Relaxed structures from a DFT study of a Ga vacancy near the interface of pseudomorphic Al0.25Ga0.75N on GaN(0001)

They can include metastable forms and reference structures, such as a clean host or a free molecule. Learned potentials proposed many of the starting structures, and made any amorphous part.

A periodic cell (Al20Ga139N160, charge +4, net moment 1 μB), relaxed in r2SCAN:
319
Lattice="12.7344 0 0 0 11.0283 0 0 0 25.7721" pbc="T T T"
N 3.173 1.857 0.643
N 6.355 1.845 0.715
N 9.54 1.844 0.67
N 12.725 1.854 0.698
N 1.581 4.6 0.688
N 4.756 4.596 0.692
N 7.944 4.601 0.716
N 11.138 4.598 0.701
N 3.166 7.358 0.702
N 6.353 7.358 0.67
N 9.538 7.361 0.717
N 12.728 7.356 0.658
N 1.584 10.118 0.716
N 4.76 10.116 0.715
N 7.948 10.114 0.716
N 11.132 10.116 0.717
Ga 1.587 0.935 1.346
Ga 4.766 6.44 1.349
Ga 4.755 0.932 1.351
Ga 7.955 0.927 1.359
Ga 11.128 0.931 1.354
Ga 3.17 3.677 1.353
Ga 6.353 3.682 1.364
Ga 9.541 3.675 1.353
Ga 12.724 3.684 1.363
Ga 1.574 6.44 1.353
Ga 7.941 6.443 1.36
Ga 11.138 6.442 1.35
Ga 3.172 9.195 1.367
Ga 6.356 9.191 1.359
Ga 9.54 9.198 1.37
Ga 12.724 9.189 1.355
N 1.588 0.926 3.291
N 4.763 0.925 3.295
N 7.953 0.925 3.301
N 11.137 0.925 3.297
N 3.175 3.679 3.293
N 6.357 3.681 3.303
N 9.545 3.679 3.297
N 12.73 3.681 3.301
N 1.583 6.435 3.294
N 4.768 6.435 3.292
N 7.949 6.438 3.301
N 11.139 6.438 3.294
N 3.176 9.191 3.305
N 6.359 9.192 3.301
N 9.544 9.195 3.308
N 12.728 9.191 3.297
Ga 3.176 1.843 3.947
Ga 6.359 1.841 3.942
Ga 9.546 1.842 3.945
Ga 12.73 1.842 3.942
Ga 1.586 4.599 3.945
Ga 4.766 4.599 3.944
Ga 7.953 4.599 3.942
Ga 11.136 4.6 3.942
Ga 3.176 7.353 3.943
Ga 6.359 7.355 3.945
Ga 9.545 7.355 3.942
Ga 12.728 7.355 3.945
Ga 1.584 10.115 3.94
Ga 4.769 10.114 3.942
Ga 7.952 10.113 3.945
Ga 11.138 10.114 3.942
N -0.001 1.84 5.895
N 3.181 1.84 5.897
N 6.364 1.839 5.895
N 9.55 1.839 5.894
N 1.591 4.596 5.897
N 4.771 4.596 5.896
N 7.956 4.595 5.894
N 11.142 4.596 5.893
N -0.001 7.353 5.896
N 3.18 7.352 5.895
N 6.363 7.352 5.896
N 9.549 7.353 5.893
N 1.589 10.112 5.892
N 4.772 10.112 5.894
N 7.957 10.11 5.895
N 11.141 10.111 5.893
Ga 1.59 0.919 6.53
Ga 4.773 0.92 6.529
Ga 7.958 0.92 6.526
Ga 11.141 0.919 6.527
Ga 3.181 3.677 6.532
Ga 6.365 3.677 6.529
Ga 9.55 3.677 6.526
Ga 12.732 3.677 6.53
Ga 1.589 6.433 6.53
Ga 4.773 6.433 6.529
Ga 7.958 6.434 6.526
Ga 11.14 6.434 6.527
Ga 3.18 9.192 6.525
Ga 6.365 9.191 6.526
Ga 9.55 9.191 6.527
Ga 12.732 9.192 6.527
N 1.595 0.916 8.493
N 4.776 0.917 8.492
N 7.963 0.918 8.486
N 11.145 0.917 8.486
N 0.003 3.675 8.495
N 3.186 3.673 8.498
N 6.369 3.676 8.493
N 9.555 3.674 8.485
N 1.592 6.429 8.493
N 4.777 6.43 8.491
N 7.963 6.432 8.486
N 11.144 6.432 8.486
N 0.002 9.189 8.487
N 3.183 9.188 8.488
N 6.369 9.189 8.485
N 9.554 9.189 8.489
Ga 0 1.833 9.109
Ga 3.185 1.834 9.114
Ga 6.372 1.833 9.106
Ga 9.555 1.837 9.11
Ga 1.595 4.593 9.116
Ga 4.778 4.594 9.114
Ga 7.967 4.595 9.108
Ga 11.142 4.596 9.11
Ga 3.185 7.351 9.107
Ga 6.373 7.351 9.105
Ga 9.554 7.35 9.112
Ga 12.732 7.352 9.108
Ga 1.591 10.105 9.113
Ga 4.778 10.104 9.108
Ga 7.962 10.108 9.109
Ga 11.146 10.109 9.113
N 0.004 1.83 11.08
N 3.189 1.831 11.096
N 6.377 1.828 11.076
N 9.562 1.836 11.078
N 1.603 4.59 11.102
N 4.781 4.591 11.099
N 7.975 4.593 11.078
N 11.147 4.596 11.08
N 0.001 7.349 11.076
N 3.188 7.348 11.078
N 6.376 7.348 11.072
N 9.559 7.346 11.082
N 1.593 10.102 11.086
N 4.782 10.099 11.078
N 7.965 10.106 11.077
N 11.152 10.109 11.084
Ga 1.587 0.909 11.695
Ga 4.791 0.905 11.686
Ga 7.974 0.914 11.694
Ga 11.148 0.915 11.704
Ga 3.194 3.665 11.693
Ga 6.389 3.666 11.671
Ga 9.562 3.671 11.7
Ga 12.729 3.666 11.676
Ga 1.592 6.442 11.684
Ga 4.784 6.443 11.684
Ga 7.967 6.43 11.695
Ga 11.148 6.43 11.705
Ga 0 9.182 11.704
Ga 3.188 9.185 11.689
Ga 6.378 9.185 11.693
Ga 9.558 9.187 11.687
N 6.4 3.661 13.643
N 12.732 3.666 13.649
N 1.614 0.921 13.685
N 4.767 0.911 13.669
N 8.008 0.933 13.671
N 11.132 0.937 13.691
N 3.202 3.627 13.749
N 9.573 3.637 13.685
N 7.938 6.445 13.674
N 11.183 6.442 13.692
N 1.563 6.456 13.673
N 4.812 6.463 13.676
N 0.002 9.142 13.689
N 6.381 9.15 13.672
N 3.187 9.175 13.663
N 9.563 9.188 13.651
Al 3.198 1.772 14.205
Ga 1.563 4.611 14.187
Ga 4.845 4.616 14.194
Ga 0.005 1.842 14.288
Ga 6.389 1.82 14.257
Al 9.565 1.832 14.262
Ga 7.988 4.594 14.264
Ga 11.153 4.591 14.285
Al 0.001 7.347 14.272
Ga 3.181 7.343 14.272
Al 6.387 7.355 14.252
Ga 9.557 7.354 14.266
Ga 1.591 10.089 14.27
Ga 4.788 10.083 14.266
Ga 7.973 10.107 14.263
Ga 11.149 10.108 14.274
N 3.203 1.786 16.158
N 9.571 1.834 16.171
N 6.379 1.858 16.237
N 1.593 4.566 16.219
N 4.851 4.579 16.235
N 7.954 4.57 16.243
N 0.021 7.323 16.204
N 6.373 7.343 16.162
N 9.556 7.392 16.242
N 4.74 10.059 16.248
N 7.998 10.09 16.236
N 0.028 1.918 16.307
Ga 3.226 3.653 16.304
N 11.22 4.572 16.288
N 3.161 7.345 16.286
N 1.626 10.078 16.251
N 11.129 10.098 16.253
Ga 1.595 0.9 16.813
Ga 4.807 0.884 16.805
Ga 7.987 0.913 16.826
Ga 11.154 0.931 16.838
Al 6.406 3.652 16.802
Ga 9.578 3.661 16.82
Ga 1.578 6.375 16.833
Ga 4.795 6.441 16.804
Ga 7.966 6.433 16.822
Ga 11.133 6.441 16.835
Ga 0 9.173 16.826
Al 3.175 9.163 16.832
Ga 6.386 9.178 16.813
Al 9.559 9.198 16.826
Al 0.063 3.723 16.856
N 6.395 3.643 18.71
N 3.148 9.102 18.742
N 9.558 9.218 18.726
N 1.619 0.908 18.784
N 4.771 0.889 18.778
N 8.014 0.949 18.793
N 11.17 0.994 18.808
N 9.598 3.635 18.79
N 7.916 6.446 18.793
N 4.804 6.456 18.781
N 11.122 6.47 18.799
N 12.728 9.107 18.794
N 6.387 9.152 18.781
N 0.234 3.951 18.898
N 1.428 6.141 18.957
Ga 6.396 1.812 19.421
Al 9.572 1.841 19.413
Ga 8.025 4.598 19.407
Ga 11.09 4.668 19.447
Al 12.627 7.345 19.445
Al 6.401 7.389 19.404
Ga 9.516 7.397 19.414
Ga 1.56 10.02 19.419
Ga 4.789 10.01 19.406
Ga 7.977 10.124 19.409
Ga 11.139 10.124 19.41
Al 3.2 1.401 19.518
Ga 0.056 1.851 19.459
N 1.21 4.811 19.546
Ga 5.137 4.766 19.501
Ga 3.179 7.279 19.456
N 1.398 4.667 20.966
N 3.167 1.841 21.269
N 9.54 1.849 21.291
N 4.795 4.585 21.333
N 7.901 4.581 21.348
N 6.342 7.355 21.281
N 12.683 7.38 21.3
N 4.722 10.093 21.348
N 6.357 1.875 21.356
N 12.728 1.887 21.366
N 11.122 4.603 21.363
N 3.161 7.388 21.366
N 9.52 7.406 21.36
N 1.609 10.1 21.357
N 7.975 10.098 21.356
N 11.094 10.107 21.355
Ga 3.193 3.66 21.891
Al 12.648 3.677 21.928
Ga 1.535 6.51 21.95
Ga 1.557 0.915 22.016
Ga 4.8 0.908 22.009
Ga 7.967 0.92 21.991
Ga 11.105 0.926 21.992
Al 6.381 3.655 22.002
Ga 9.514 3.665 22
Ga 7.934 6.447 21.991
Ga 4.771 6.478 22.015
Ga 11.099 6.462 22.01
Al 3.167 9.205 21.99
Ga 6.365 9.19 21.991
Al 9.532 9.204 21.986
Ga 12.7 9.211 22.002
N -0.001 3.701 23.796
N 3.142 3.658 23.819
N 1.612 0.946 23.925
N 4.724 0.948 23.922
N 7.98 0.948 23.926
N 11.098 0.953 23.923
N 9.534 3.645 23.928
N 6.347 3.682 23.861
N 1.535 6.446 23.872
N 4.794 6.46 23.926
N 7.906 6.46 23.924
N 11.154 6.465 23.931
N 3.167 9.195 23.859
N 6.35 9.158 23.924
N 9.538 9.203 23.863
N 12.721 9.161 23.928
Al 3.165 1.851 24.534
Ga 12.718 1.862 24.539
Ga 1.564 4.604 24.532
Ga 4.76 4.6 24.534
Ga 11.132 4.605 24.541
Ga 3.163 7.363 24.545
Al 12.712 7.361 24.549
Ga 6.36 1.848 24.561
Al 9.537 1.846 24.562
Ga 7.94 4.605 24.56
Al 6.357 7.363 24.564
Ga 9.529 7.373 24.559
Ga 1.582 10.109 24.561
Ga 4.756 10.108 24.558
Ga 7.951 10.115 24.556
Ga 11.121 10.118 24.558

A periodic cell (Al20Ga139N160, charge +3), relaxed in r2SCAN:
319
Lattice="12.7344 0 0 0 11.0283 0 0 0 25.7721" pbc="T T T"
N 0.002 7.333 0.647
N 3.177 1.828 0.666
N 6.358 1.827 0.713
N 9.543 1.825 0.675
N 12.728 1.831 0.707
N 1.584 4.581 0.68
N 4.767 4.58 0.71
N 7.948 4.583 0.719
N 11.14 4.58 0.707
N 3.168 7.335 0.691
N 6.357 7.34 0.669
N 9.544 7.342 0.719
N 1.587 10.095 0.716
N 4.764 10.094 0.712
N 7.953 10.096 0.715
N 11.136 10.094 0.721
Ga 1.579 6.419 1.348
Ga 4.771 6.427 1.35
Ga 11.144 6.424 1.347
Ga 1.589 0.91 1.354
Ga 4.765 0.908 1.355
Ga 7.956 0.909 1.356
Ga 11.13 0.911 1.355
Ga 3.174 3.658 1.35
Ga 6.361 3.661 1.368
Ga 9.544 3.657 1.355
Ga 12.729 3.665 1.36
Ga 7.945 6.425 1.358
Ga 3.176 9.173 1.361
Ga 6.361 9.173 1.355
Ga 9.542 9.18 1.37
Ga 12.729 9.166 1.352
N 1.59 0.911 3.296
N 4.769 0.911 3.297
N 7.957 0.912 3.299
N 11.14 0.912 3.298
N 0 3.669 3.299
N 3.178 3.667 3.292
N 6.362 3.668 3.306
N 9.55 3.667 3.298
N 1.587 6.423 3.29
N 4.772 6.426 3.293
N 7.954 6.427 3.3
N 11.144 6.426 3.292
N 3.18 9.178 3.3
N 6.364 9.18 3.298
N 9.548 9.183 3.308
N 12.732 9.176 3.295
Ga 3.181 1.831 3.944
Ga 6.364 1.829 3.944
Ga 9.549 1.83 3.945
Ga 12.732 1.83 3.943
Ga 1.59 4.588 3.945
Ga 4.771 4.588 3.942
Ga 7.958 4.588 3.943
Ga 11.141 4.589 3.942
Ga 3.18 7.342 3.943
Ga 6.364 7.345 3.946
Ga 9.55 7.343 3.943
Ga 12.733 7.343 3.946
Ga 1.589 10.1 3.941
Ga 4.772 10.1 3.942
Ga 7.956 10.102 3.945
Ga 11.143 10.101 3.943
N 0.002 1.836 5.892
N 3.185 1.836 5.892
N 6.369 1.833 5.892
N 9.554 1.834 5.894
N 1.594 4.593 5.894
N 4.776 4.592 5.892
N 7.962 4.591 5.892
N 11.146 4.592 5.892
N 0.003 7.348 5.895
N 3.184 7.347 5.893
N 6.368 7.348 5.894
N 9.555 7.348 5.893
N 1.593 10.105 5.892
N 4.776 10.105 5.892
N 7.961 10.106 5.893
N 11.147 10.105 5.893
Ga 1.593 0.915 6.527
Ga 4.777 0.916 6.527
Ga 7.962 0.916 6.529
Ga 11.145 0.916 6.529
Ga 0.002 3.673 6.531
Ga 3.185 3.673 6.53
Ga 6.37 3.673 6.527
Ga 9.554 3.673 6.529
Ga 1.594 6.43 6.533
Ga 4.776 6.43 6.53
Ga 7.962 6.429 6.528
Ga 11.145 6.43 6.532
Ga 0.002 9.187 6.532
Ga 3.185 9.186 6.53
Ga 6.369 9.188 6.527
Ga 9.554 9.187 6.529
N 1.597 0.919 8.483
N 4.782 0.92 8.482
N 7.967 0.921 8.484
N 11.149 0.92 8.485
N 0.007 3.678 8.491
N 3.188 3.677 8.487
N 6.375 3.677 8.484
N 9.559 3.677 8.484
N 1.597 6.434 8.492
N 4.78 6.435 8.486
N 7.967 6.434 8.483
N 11.151 6.434 8.489
N 0.006 9.19 8.49
N 3.188 9.19 8.49
N 6.374 9.192 8.482
N 9.558 9.192 8.487
Ga 0.006 1.837 9.114
Ga 3.19 1.836 9.11
Ga 6.375 1.838 9.111
Ga 9.559 1.84 9.115
Ga 1.599 4.597 9.119
Ga 4.784 4.596 9.109
Ga 7.969 4.596 9.113
Ga 11.147 4.596 9.115
Ga 0.006 7.353 9.119
Ga 3.19 7.352 9.117
Ga 6.376 7.355 9.107
Ga 9.557 7.353 9.114
Ga 1.596 10.113 9.114
Ga 4.785 10.112 9.11
Ga 7.965 10.112 9.113
Ga 11.149 10.114 9.116
N 0.01 1.841 11.078
N 3.193 1.839 11.07
N 6.379 1.839 11.072
N 9.564 1.844 11.077
N 1.605 4.603 11.092
N 4.788 4.599 11.071
N 7.976 4.601 11.076
N 11.151 4.601 11.08
N 0.011 7.357 11.091
N 3.192 7.355 11.091
N 6.381 7.359 11.066
N 9.563 7.357 11.078
N 1.598 10.121 11.08
N 4.79 10.116 11.072
N 7.968 10.117 11.075
N 11.154 10.121 11.081
Ga 1.601 0.931 11.708
Ga 4.788 0.926 11.698
Ga 7.972 0.926 11.702
Ga 11.154 0.93 11.711
Ga 0.005 3.677 11.688
Ga 3.204 3.673 11.69
Ga 6.383 3.678 11.686
Ga 9.563 3.679 11.708
Ga 1.6 6.439 11.706
Ga 4.798 6.435 11.686
Ga 7.969 6.438 11.697
Ga 11.147 6.434 11.701
Ga 0.008 9.204 11.699
Ga 3.195 9.207 11.68
Ga 6.38 9.195 11.697
Ga 9.56 9.199 11.691
N 6.387 3.682 13.641
N 3.197 9.216 13.645
N 4.762 0.946 13.667
N 8.007 0.947 13.672
N 1.628 0.954 13.685
N 11.133 0.956 13.691
N 3.211 3.639 13.661
N 0.009 3.681 13.654
N 9.574 3.652 13.685
N 1.576 6.459 13.733
N 4.833 6.456 13.661
N 7.944 6.458 13.668
N 11.178 6.452 13.683
N 0.009 9.175 13.677
N 6.381 9.164 13.668
N 9.566 9.203 13.651
Ga 1.619 4.552 14.229
Ga 3.242 7.386 14.209
Al 12.715 7.381 14.225
Al 3.204 1.84 14.266
Ga 6.384 1.847 14.271
Al 9.563 1.848 14.268
Ga 0.014 1.858 14.305
Ga 4.8 4.596 14.267
Ga 7.975 4.602 14.268
Ga 11.162 4.598 14.292
Al 6.391 7.364 14.252
Ga 9.555 7.367 14.266
Ga 1.602 10.13 14.271
Ga 4.8 10.127 14.27
Ga 7.971 10.123 14.27
Ga 11.148 10.131 14.275
N 3.197 1.842 16.158
N 9.567 1.849 16.172
N 6.382 1.881 16.238
N 1.605 4.578 16.242
N 4.834 4.588 16.223
N 7.954 4.585 16.237
N 3.221 7.408 16.238
N 6.386 7.364 16.156
N 9.565 7.406 16.239
N 12.732 7.375 16.176
N 1.631 10.108 16.248
N 4.758 10.097 16.24
N 8.001 10.103 16.239
N 0.026 1.937 16.311
N 11.218 4.585 16.291
N 11.128 10.119 16.252
Ga 1.621 6.439 16.384
Ga 1.623 0.947 16.842
Ga 4.783 0.934 16.829
Ga 7.974 0.932 16.832
Ga 11.154 0.957 16.84
Al 6.389 3.68 16.827
Ga 9.565 3.674 16.827
Ga 4.822 6.425 16.801
Ga 7.967 6.441 16.814
Ga 11.135 6.445 16.819
Ga 0.011 9.221 16.819
Al 3.196 9.216 16.81
Ga 6.383 9.193 16.824
Al 9.559 9.212 16.824
Al 0.067 3.742 16.89
Ga 3.237 3.664 16.895
N 6.402 3.679 18.724
N 3.172 9.188 18.719
N 9.559 9.211 18.728
N 1.634 0.939 18.812
N 4.759 0.913 18.796
N 8.004 0.943 18.798
N 11.14 0.993 18.81
N 3.289 3.573 18.768
N 9.568 3.638 18.795
N 4.849 6.434 18.775
N 7.936 6.442 18.783
N 11.13 6.457 18.792
N 6.379 9.138 18.795
N 0.002 9.171 18.791
N 0.128 3.821 18.94
Al 9.548 1.845 19.412
Al 3.207 1.86 19.373
Ga 6.373 1.85 19.389
Ga 4.759 4.542 19.367
Ga 7.95 4.587 19.399
Al 6.415 7.345 19.395
Ga 9.484 7.392 19.406
Ga 1.6 10.12 19.422
Ga 4.817 10.131 19.398
Ga 7.961 10.122 19.403
Ga 11.107 10.171 19.406
Ga 0.044 1.826 19.465
Ga 11.044 4.639 19.461
Ga 3.506 7.51 19.48
Al 12.401 7.531 19.51
N 0.978 4.733 19.625
N 1.102 4.636 20.897
N 3.169 1.801 21.283
N 9.534 1.826 21.298
N 4.818 4.571 21.346
N 6.351 7.335 21.282
N 3.167 7.358 21.328
N 12.688 7.368 21.294
N 12.709 1.816 21.391
N 6.353 1.863 21.356
N 7.911 4.576 21.355
N 11.088 4.576 21.381
N 9.529 7.388 21.357
N 1.614 10.076 21.366
N 4.729 10.053 21.351
N 7.977 10.079 21.358
N 11.091 10.075 21.356
Ga 1.543 6.459 21.889
Ga 1.589 0.902 22.004
Ga 4.79 0.87 21.977
Ga 7.949 0.905 21.98
Ga 11.091 0.89 22.001
Ga 3.433 3.498 22.03
Ga 9.486 3.641 22.003
Al 12.572 3.581 21.962
Al 6.392 3.656 21.973
Ga 4.801 6.406 21.998
Ga 7.936 6.425 21.988
Ga 11.087 6.424 22.018
Al 3.166 9.195 21.991
Ga 6.366 9.163 21.981
Al 9.527 9.184 21.984
Ga 12.716 9.218 22.008
N 12.724 3.664 23.816
N 1.541 6.41 23.826
N 1.617 0.918 23.934
N 4.728 0.919 23.919
N 7.981 0.925 23.925
N 11.093 0.923 23.936
N 3.17 3.618 23.897
N 9.534 3.619 23.937
N 6.354 3.662 23.857
N 4.799 6.439 23.922
N 7.912 6.44 23.927
N 11.159 6.441 23.934
N 6.356 9.135 23.923
N 12.724 9.135 23.93
N 3.169 9.165 23.859
N 9.54 9.178 23.864
Ga 6.359 1.826 24.548
Ga 12.722 1.822 24.546
Ga 1.565 4.574 24.52
Ga 11.127 4.578 24.548
Ga 3.168 7.332 24.529
Al 12.722 7.332 24.535
Ga 4.764 10.085 24.55
Ga 7.952 10.096 24.549
Al 3.172 1.8 24.563
Al 9.534 1.82 24.564
Ga 4.788 4.588 24.559
Ga 7.941 4.582 24.558
Al 6.361 7.345 24.558
Ga 9.53 7.352 24.559
Ga 1.586 10.086 24.559
Ga 11.12 10.091 24.561

A periodic cell (Al20Ga139N160, charge +2, net moment 1 μB), relaxed in r2SCAN:
319
Lattice="12.7344 0 0 0 11.0283 0 0 0 25.7721" pbc="T T T"
N 0.009 7.328 0.636
N 0 1.828 0.696
N 3.183 1.827 0.652
N 6.366 1.824 0.709
N 9.551 1.822 0.663
N 1.59 4.577 0.686
N 4.772 4.576 0.691
N 7.957 4.579 0.705
N 11.15 4.575 0.689
N 3.175 7.331 0.682
N 6.365 7.335 0.658
N 9.553 7.337 0.705
N 1.593 10.089 0.707
N 4.771 10.089 0.707
N 7.96 10.092 0.709
N 11.144 10.089 0.708
Ga 1.597 0.908 1.334
Ga 4.768 0.907 1.338
Ga 7.964 0.907 1.343
Ga 11.139 0.907 1.338
Ga 0.001 3.661 1.348
Ga 3.182 3.655 1.337
Ga 6.365 3.662 1.349
Ga 9.553 3.656 1.336
Ga 1.586 6.416 1.336
Ga 4.776 6.419 1.33
Ga 7.953 6.421 1.34
Ga 11.153 6.418 1.329
Ga 0.001 9.161 1.336
Ga 3.182 9.168 1.348
Ga 6.366 9.168 1.342
Ga 9.551 9.174 1.354
N 1.593 0.91 3.286
N 4.772 0.911 3.289
N 7.961 0.911 3.293
N 11.142 0.911 3.289
N 0.001 3.667 3.293
N 3.182 3.666 3.286
N 6.365 3.668 3.295
N 9.552 3.666 3.288
N 1.59 6.423 3.285
N 4.774 6.425 3.283
N 7.957 6.426 3.29
N 11.146 6.424 3.282
N 0 9.175 3.287
N 3.183 9.177 3.294
N 6.367 9.179 3.292
N 9.551 9.181 3.3
Ga 0.001 1.829 3.932
Ga 3.183 1.829 3.935
Ga 6.366 1.829 3.932
Ga 9.552 1.83 3.935
Ga 1.593 4.587 3.933
Ga 4.774 4.588 3.931
Ga 7.96 4.587 3.931
Ga 11.143 4.588 3.931
Ga 0 7.342 3.935
Ga 3.183 7.341 3.933
Ga 6.366 7.343 3.934
Ga 9.552 7.342 3.931
Ga 1.591 10.1 3.929
Ga 4.775 10.101 3.932
Ga 7.958 10.101 3.935
Ga 11.145 10.101 3.932
N 0 1.837 5.886
N 3.183 1.837 5.888
N 6.367 1.836 5.887
N 9.551 1.837 5.889
N 1.592 4.594 5.888
N 4.774 4.594 5.887
N 7.96 4.593 5.887
N 11.143 4.594 5.886
N 0 7.35 5.889
N 3.183 7.349 5.887
N 6.367 7.349 5.888
N 9.552 7.349 5.887
N 1.591 10.108 5.885
N 4.775 10.108 5.887
N 7.959 10.108 5.889
N 11.144 10.108 5.887
Ga 1.591 0.918 6.523
Ga 4.775 0.918 6.524
Ga 7.959 0.918 6.525
Ga 11.143 0.918 6.524
Ga 0 3.675 6.525
Ga 3.183 3.675 6.525
Ga 6.367 3.675 6.524
Ga 9.551 3.675 6.525
Ga 1.592 6.432 6.526
Ga 4.775 6.431 6.525
Ga 7.959 6.431 6.524
Ga 11.142 6.431 6.525
Ga 0 9.19 6.524
Ga 3.183 9.189 6.524
Ga 6.367 9.189 6.524
Ga 9.551 9.188 6.524
N 1.591 0.925 8.483
N 4.775 0.926 8.483
N 7.959 0.926 8.484
N 11.143 0.926 8.483
N 0 3.682 8.487
N 3.183 3.682 8.484
N 6.367 3.682 8.486
N 9.551 3.682 8.484
N 1.592 6.439 8.486
N 4.775 6.438 8.484
N 7.959 6.438 8.484
N 11.142 6.438 8.484
N 0 9.196 8.484
N 3.183 9.196 8.486
N 6.367 9.196 8.483
N 9.551 9.195 8.485
Ga 0 1.843 9.116
Ga 3.183 1.844 9.114
Ga 6.367 1.844 9.117
Ga 9.551 1.845 9.116
Ga 1.593 4.601 9.116
Ga 4.775 4.601 9.115
Ga 7.96 4.601 9.118
Ga 11.141 4.601 9.117
Ga 3.185 7.357 9.114
Ga 6.368 7.358 9.112
Ga 9.551 7.356 9.116
Ga 12.733 7.359 9.113
Ga 1.59 10.118 9.115
Ga 4.777 10.118 9.114
Ga 7.958 10.117 9.114
Ga 11.143 10.118 9.114
N 6.366 1.85 11.083
N 0.001 1.85 11.082
N 3.182 1.852 11.076
N 9.552 1.853 11.079
N 1.594 4.61 11.084
N 4.773 4.607 11.081
N 7.962 4.606 11.084
N 11.141 4.608 11.083
N 3.186 7.363 11.082
N 6.367 7.363 11.075
N 9.552 7.36 11.082
N 12.732 7.365 11.078
N 1.589 10.128 11.081
N 4.779 10.127 11.078
N 7.957 10.123 11.077
N 11.144 10.127 11.079
Ga 1.593 0.938 11.714
Ga 4.772 0.937 11.712
Ga 7.96 0.933 11.708
Ga 11.143 0.937 11.712
Ga -0.001 3.689 11.699
Ga 3.184 3.687 11.708
Ga 6.367 3.689 11.704
Ga 9.552 3.688 11.716
Ga 1.59 6.45 11.7
Ga 4.78 6.443 11.706
Ga 7.958 6.445 11.709
Ga 11.142 6.443 11.711
Ga 3.185 9.209 11.689
Ga 6.367 9.202 11.705
Ga 9.55 9.204 11.694
Ga 12.732 9.206 11.702
N 3.185 9.216 13.649
N 1.622 0.964 13.692
N 4.737 0.964 13.686
N 7.99 0.957 13.678
N 11.119 0.964 13.687
N 0.006 3.698 13.665
N 3.178 3.663 13.686
N 6.362 3.697 13.666
N 9.558 3.663 13.693
N 1.562 6.477 13.683
N 4.808 6.461 13.685
N 7.928 6.466 13.68
N 11.175 6.461 13.692
N 6.365 9.173 13.675
N 9.551 9.209 13.652
N 12.731 9.177 13.676
Ga 3.194 7.381 14.248
Ga 0.002 1.867 14.303
Al 3.181 1.867 14.29
Ga 6.368 1.856 14.286
Al 9.55 1.857 14.276
Ga 1.594 4.621 14.263
Ga 4.767 4.605 14.297
Ga 7.959 4.611 14.29
Ga 11.153 4.605 14.305
Al 6.37 7.371 14.267
Ga 9.548 7.371 14.276
Al 12.729 7.379 14.251
Ga 1.59 10.133 14.271
Ga 4.779 10.136 14.277
Ga 7.958 10.129 14.278
Ga 11.138 10.135 14.276
N 3.17 1.892 16.209
N 9.552 1.86 16.176
N 3.2 7.426 16.24
N 6.366 7.37 16.169
N 9.554 7.404 16.245
N 12.729 7.388 16.178
N 1.621 10.116 16.237
N 4.744 10.126 16.244
N 7.989 10.111 16.244
N 11.109 10.125 16.244
N 0.014 1.929 16.291
N 6.365 1.894 16.251
N 4.771 4.583 16.287
N 7.926 4.588 16.262
N 11.214 4.581 16.302
N 1.567 4.652 16.264
Ga 1.6 6.505 16.733
Ga 7.963 0.941 16.843
Ga 4.767 0.956 16.845
Ga 11.138 0.958 16.842
Ga 4.791 6.451 16.825
Ga 7.953 6.451 16.835
Ga 11.14 6.45 16.826
Al 3.187 9.234 16.82
Ga 6.366 9.208 16.835
Al 9.549 9.213 16.832
Ga 12.728 9.231 16.822
Ga 1.597 0.936 16.85
Al 0.069 3.724 16.897
Ga 3.127 3.715 16.894
Al 6.354 3.689 16.851
Ga 9.559 3.683 16.851
N 6.308 3.694 18.748
N 3.182 9.215 18.714
N 9.551 9.202 18.729
N 1.618 0.895 18.805
N 4.712 0.983 18.806
N 7.99 0.961 18.804
N 11.129 0.981 18.804
N 9.605 3.66 18.814
N 4.785 6.452 18.787
N 7.92 6.456 18.795
N 11.189 6.452 18.785
N 6.357 9.165 18.797
N 12.721 9.184 18.783
N 0.305 3.723 18.893
N 2.893 3.676 18.952
Ga 0.044 1.806 19.446
Al 3.124 1.797 19.449
Ga 6.358 1.855 19.418
Al 9.556 1.854 19.415
Ga 4.711 4.617 19.436
Ga 7.949 4.598 19.409
Ga 11.211 4.619 19.438
Ga 3.251 7.427 19.389
Al 6.37 7.363 19.403
Ga 9.525 7.371 19.406
Al 12.594 7.46 19.423
Ga 1.593 10.092 19.416
Ga 4.779 10.137 19.41
Ga 7.959 10.121 19.407
Ga 11.113 10.145 19.41
N 1.589 4.407 19.473
N 1.557 4.432 21.042
N 3.179 1.774 21.31
N 9.55 1.819 21.295
N 0.004 7.318 21.251
N 6.361 7.333 21.283
N 3.171 7.354 21.31
N 12.729 1.811 21.374
N 6.361 1.856 21.366
N 4.796 4.554 21.36
N 7.923 4.559 21.356
N 11.181 4.555 21.36
N 9.552 7.37 21.352
N 1.621 10.054 21.358
N 4.737 10.062 21.355
N 7.989 10.074 21.358
N 11.108 10.061 21.356
Ga 3.195 3.603 21.923
Al 12.716 3.607 21.91
Ga 1.585 6.371 21.857
Ga 1.595 0.876 22
Ga 4.779 0.887 21.988
Ga 7.963 0.905 21.978
Ga 11.118 0.889 21.988
Ga 9.541 3.645 21.974
Al 6.369 3.653 21.973
Ga 4.789 6.412 21.971
Ga 7.948 6.418 21.974
Ga 11.135 6.41 21.977
Ga 0 9.168 21.98
Al 3.177 9.169 21.97
Ga 6.368 9.164 21.974
Al 9.544 9.171 21.974
N 0.018 3.657 23.797
N 1.554 6.397 23.82
N 3.18 9.158 23.847
N 1.625 0.906 23.932
N 4.74 0.914 23.927
N 7.993 0.921 23.924
N 11.106 0.916 23.928
N 3.168 3.615 23.869
N 9.553 3.617 23.917
N 6.365 3.657 23.855
N 4.807 6.433 23.906
N 7.923 6.435 23.917
N 11.176 6.432 23.908
N 0 9.119 23.913
N 6.366 9.13 23.919
N 9.55 9.17 23.857
Ga 0.001 1.823 24.525
Al 3.182 1.814 24.534
Ga 6.368 1.823 24.539
Al 9.549 1.818 24.546
Ga 1.587 4.564 24.518
Ga 4.774 4.569 24.518
Ga 7.954 4.575 24.535
Ga 11.156 4.568 24.515
Al 0.007 7.317 24.514
Ga 3.173 7.322 24.508
Al 6.366 7.335 24.541
Ga 9.548 7.339 24.536
Ga 1.596 10.075 24.541
Ga 4.77 10.08 24.538
Ga 7.962 10.089 24.538
Ga 11.136 10.081 24.54
